Calculated properties

GaAl2N3 [Cm], Cm order with 39% unlike pairs / r²SCAN (remark: doubtful: it includes the strain energy of another functional's geometry) / energy relative to the Cm order with 44% unlike pairs -0.729 meV/atom